monoclinic Pt$_5$IrSe$_{12}$ (C2/m, No. 12) | r²SCAN+rVV10 | formation enthalpy: -0.42 eV per atom